[GGA-PBEsol] SiGe7 [No. 215], under biaxial strain of +1% in the (110) plane: lowest ω_opt(Γ) (< 0 if imaginary) = 72.45 cm⁻¹